Simulation summary

orthorhombic SrLaAuSe2S in Cmcm by r2SCAN + SOC -> spin-orbit-induced spin splitting in the valence band 0.00 meV, spin-splitting coefficient αVB 0.00 eV Å, SOC-induced conduction-band spin splitting 0.00 meV, conduction-band spin-splitting coefficient α 0.00 eV Å
cubic AgFeCr4Se8 in F-43m by r²SCAN -> mean Fe spin moment together with the spin it induces in its surroundings 4.44 μ_B, mean Cr spin moment together with the spin it induces in its surroundings 2.86 μ_B
tetragonal AgAu5Al in P4/mmm by r²SCAN -> B0 129 GPa
tetragonal CaCo2AsP in I4mm by r²SCAN -> mean atoms-in-molecules (AIM) basin volume for Ca 12.6 Å3, mean atoms-in-molecules (AIM) basin volume for Co 12.4 Å3, mean atoms-in-molecules (AIM) basin volume for As 20.2 Å3, mean atoms-in-molecules (AIM) basin volume for P 18.2 Å3